TiReO5(CN) [Cm] | DFT-r2SCAN | electronic permittivity 4.78